Calculated properties

Al1 Cu1 Sc1 Zn1 in F$\bar{4}$3m by r²SCAN -> resistivity at 300 K 9.9 μΩ cm
Bi1 Li1 S2 in R$\bar{3}$m by r2SCAN+D4 -> lowest optical phonon at the zone centre (negative if imaginary) -101.8 cm⁻¹, mean electronic relative permittivity 6.534, long-wavelength refractive index (mean over directions) 2.556, birefringence (extraordinary less ordinary index) -0.842
SbAs2P9 in P1 by r2SCAN+D3(BJ) -> volume 20.0 Å³ per atom
Cs4Pt2S2TeSe in Cm, at 8 GPa by DD-PBE0 -> calculated smallest direct gap 2.295 eV